Calculated properties

At the DFT-PBEsol level, a (110) surface slab of TaNiAl$_{2}$ (slab thickness of about 8 Å, indexed in the ordered cell, Al atoms nearest the surface replaced with Ti) shows a work function Φ of 4.46 eV.

At the DFT-HSE06 level, the (100) surface plane of SrRhGa (P4/nmm) (17.4 Å thin film) shows a theoretical band gap of 0.00 eV.

At the DFT-r2SCAN level, the (100) surface plane of AgCuIn$_{2}$Se$_{4}$ (I-42m) (14.8 Å thin film) shows a valence band maximum below the vacuum level of 5.73 eV.

At the DFT-PBEsol level, LaPd4P2 (P42/mnm) shows a density of states within about 0.4 eV of the Fermi energy of 0.621 states/eV per atom.